Simulation summary

Calculations on ordered In0.5Al0.25Ga0.25As0.75Sb0.25 in Pmm2, no. 25 with HSE06+D3(BJ) (remark: doubtful: it includes the strain energy of another functional's geometry) yield an In2Ga2As3Sb–In2Al2As3Sb mixing energy (Pmm2 endmembers as reference) of -8.564 meV per atom.